DD-PBE0 on HSE06 geometries predicts that the nitrogen-calcium pair (N_O–Ca_Hf) in monoclinic HfO2 [P21/c] (charge 0, spin 1/2, on the O site with 3 Hf at a mean 2.08 Å, about C1 symmetry, nucleus: Hf with 7 O at 2.07 to 2.24 Å and 1 N at 2.28 Å, 2.28 Å from the atom with the most spin) has a net spin within the atom's Voronoi cell of -0.009 electrons.